Computed values

ScN(100) covered by RuIn3(001) by r2SCAN+rVV10 with HSE06 band edges -> barrier height for holes going from the film to the substrate 0.70 eV, barrier height for electrons going from the substrate to the film 0.33 eV
interface of Al0.75Ga0.25As0.3125Sb0.6875 with InAs0.875Sb0.125 grown on InP0.6875Sb0.3125(001) by HSE06 with spin–orbit coupling -> barrier height for electrons going from the first layer to the second layer -1.212 eV, barrier height for holes going from the first layer to the second layer 0.042 eV, calculated energy gap of the first layer 1.306 eV, calculated energy gap of the second layer 0.136 eV
P(010) covered by Ba3As14(001) by r2SCAN+rVV10 with HSE06 band edges -> barrier height for holes going from the film to the substrate -1.54 eV, barrier height for electrons going from the substrate to the film -0.17 eV
V(110) on MgAl2O4(001) (spinel structure) by r2SCAN+rVV10 -> interface spacing 1.88 Å
amorphous Ta0.6Hf0.4O2.3–monolayer MoS2 interface by DFT-r2SCAN (remark: a learned potential made the glass; this method failed its lab check) -> dielectric film density 7.550 g/cm3, electronic contribution to the insulator's dielectric constant 4.013
Cd(0001)/YScO3(100) by r2SCAN+rVV10 with HSE06 band edges (remark: this method failed a lab check: a barrier's change between two metals on one substrate) -> φBn 2.47 eV, φBp 3.84 eV
NbB in contact with Ga2AsP(001) by r2SCAN with HSE06 band edges (remark: this method failed its lab check) -> φBn 0.92 eV, φBp 0.89 eV
Ni3C(01-12) on top of triclinic HfZrO4(101) [baddeleyite (-101)] by r2SCAN+rVV10 -> shortest interatomic distance across the interface 1.87 Å, interface dipole 0.65 eV